## SnCu2Ag [Ama2]
PET-MAD-S 1.6 (machine-learned potential) results
lowest zone-center optical phonon frequency (negative if imaginary): 53.76 cm^-1

## SnPb2CaTe4 [P4/mmm]
r²SCAN results
lowest zone-center optical phonon frequency (negative if imaginary): -42.73 cm^-1